Calculated properties

| Formula | System | Theory | Remark | Emission width at 0 K (hole capture at charge -2) [eV] |
|---|---|---|---|---|
| monoclinic hafnia | Co-for-Hf substitution, spin magnetic moments of 4 and 3 μB in charge states -1 and -2, respectively | HSE | the host also self-traps holes; such values missed their lab check | 0.51 |